Q: What does DFT (r2SCAN) give for hexagonal Ba5Ga5Ge [P-6m2]?
A: The density of states N(E) averaged over approximately E_F ± 0.4 eV is 0.372 states/eV per atom.

Q: What does DFT-PBEsol give for tetragonal W2Ag4CuNi [P4/nmm]?
A: The density of states N(E) averaged over approximately E_F ± 0.4 eV is 1.003 states/eV per atom.

Q: What does WC give for hexagonal AuNi2Sn3 [P63/mmc]?
A: The density of states N(E) averaged over approximately E_F ± 0.4 eV is 0.451 states/eV per atom.

Task: estimate the DFT (r2SCAN) result for Ta7Co6 [R-3m] (+3% uniaxial strain along [0001]).
Answer: density of states N(E) averaged over approximately E_F ± 0.4 eV 1.054 states/eV per atom, strain energy per atom 12.71 meV atom⁻¹ and uniaxial stress (+ tensile, − compressive) 9.481 GPa

Q: What does HSE06+D3(BJ) give for rhombohedral Pt3PdTe8 [R-3m]?
A: The density of states N(E) averaged over approximately E_F ± 0.4 eV is 0.240 states/eV per atom.

Task: estimate the DFT-PBEsol result for monoclinic Ge3Bi6SbAs2 [C2/m].
Answer: density of states N(E) averaged over approximately E_F ± 0.4 eV 0.519 states/eV per atom

Q: What does MVS give for tetragonal PdGa5 [I4/mcm] ([110]–[001] shear strain: +4.5%)?
A: The density of states N(E) averaged over approximately E_F ± 0.4 eV is 0.237 states/eV per atom.

Task: estimate the r²SCAN+SOC result for Hf4Ta4Ti7Mn [P-43m].
Answer: density of states N(E) averaged over approximately E_F ± 0.4 eV 1.424 states/eV per atom

Q: What does LDA (VWN) give for tetragonal WCo2Pt [I-4m2] (nonmagnetic calculation)?
A: The density of states N(E) averaged over approximately E_F ± 0.4 eV is 1.231 states/eV per atom.

Q: What does MS2 give for tetragonal Ti3W2Rh [P4/mmm]?
A: The density of states N(E) averaged over approximately E_F ± 0.4 eV is 0.974 states/eV per atom.

Q: What does SOGGA give for tetragonal Ba3Sc2Cr2As2O5 [I4/mmm]?
A: The density of states N(E) averaged over approximately E_F ± 0.4 eV is 0.285 states/eV per atom and the maximum site-projected spin moment is 2.601 μ_B.

Task: estimate the DFT-PBEsol result for tetragonal Nb4Ga4BiSb3 [I4mm].
Answer: density of states N(E) averaged over approximately E_F ± 0.4 eV 0.498 states/eV per atom

Q: What does TM give for trigonal Ti3Ru4Ir2Al3 [P-3m1] (remark: doubtful: the average over energy may be far from the value at the Fermi level itself, and can even change the other way)?
A: The density of states N(E) averaged over approximately E_F ± 0.4 eV is 0.504 states/eV per atom.

Task: estimate the optB88-vdW result for NiGe2 [Cmce] (+2% biaxial strain in the (010) plane, other dimensions held).
Answer: density of states N(E) averaged over approximately E_F ± 0.4 eV 0.387 states/eV per atom

Q: What does DFT-PBEsol give for monoclinic TaNiPt [C2/m] (+3% (001) biaxial strain)?
A: The density of states N(E) averaged over approximately E_F ± 0.4 eV is 0.614 states/eV per atom, the strain energy per atom is 33.02 meV atom⁻¹ and the average in-plane stress (tensile positive) is 11.18 GPa.

Task: estimate the DFT (LDA) result for trigonal ordered HfS1.2Te0.8 [P3m1] (+2.25% (0001) biaxial strain).
Answer: density of states N(E) averaged over approximately E_F ± 0.4 eV 0.267 states/eV per atom

Task: estimate the SG4 result for orthorhombic Nb2Co2GeSi [Pmc21] (remark: doubtful: the average over energy may be far from the value at the Fermi level itself, and can even change the other way).
Answer: density of states N(E) averaged over approximately E_F ± 0.4 eV 0.577 states/eV per atom

Task: estimate the OFR2 result for rhombohedral W3MnSe8 [R-3m].
Answer: density of states N(E) averaged over approximately E_F ± 0.4 eV 0.535 states/eV per atom, spin polarisation near the Fermi level 12.63 % and maximum site-projected spin moment 3.153 μ_B

Task: estimate the N12 result for W2AuSe4 [Fd-3m].
Answer: density of states N(E) averaged over approximately E_F ± 0.4 eV 1.040 states/eV per atom

Task: estimate the DFT (LDA) result for monoclinic BaSrCa2Zn4Ge4 [C2/m] (same cell size and shape as BaSrCa2Zn4Sn4) (remark: doubtful: it relaxed to a cell whose proportions differ from the given one's by over 8%).
Answer: density of states N(E) averaged over approximately E_F ± 0.4 eV 0.247 states/eV per atom

Task: estimate the hybrid DFT (HSE06) result for orthorhombic Ir3Co [Imm2] (++− spin pattern).
Answer: density of states N(E) averaged over approximately E_F ± 0.4 eV 0.448 states/eV per atom, spin polarisation near the Fermi level -0.57 % and maximum site-projected spin moment 2.407 μ_B

Q: What does HSE12s give for orthorhombic Ag3AlS4 [Amm2]?
A: The density of states N(E) averaged over approximately E_F ± 0.4 eV is 0.434 states/eV per atom.

Task: estimate the vdW-DF2 result for monoclinic Hf5CrN6 [C2/m] (remark: not the ground state).
Answer: density of states N(E) averaged over approximately E_F ± 0.4 eV 0.377 states/eV per atom, spin polarisation near the Fermi level -2.09 % and maximum site-projected spin moment 1.919 μ_B

Q: What does DFT-PBEsol give for orthorhombic TaCo6Ti5 [Cmmm] (same cell size and shape as TaCo6Al5)?
A: The density of states N(E) averaged over approximately E_F ± 0.4 eV is 1.241 states/eV per atom.